Compound	Symmetry	System	Functional	Result
In2GaAlP4	I-4	+2% biaxial strain in the (100) plane	GGA-PBEsol	calculated lowest direct bandgap 1.203 eV
WMoSe4	-	freestanding sheet	rSCAN	VBM depth below vacuum 5.50 eV
Cs2NaGdF6	Fm-3m, #225	-	PBE+U	maximum local spin moment 6.830 μB
InGaN2	P3m1, #156	P = 3 GPa	PET-OMAD-S (machine-learned potential)	volume 13.2 Å³ per atom